Computed values

r²SCAN run on Ag₃S₄V in Pmn2₁ finished: theoretical minimum direct energy gap = 1.08 eV